## Al2PAs (space group R-3m, rhombohedral), biaxially strained by +1.6% in the (0001) plane
PET-OMat-S (machine-learned potential) results
average volume per atom: 17.8 Å^3/atom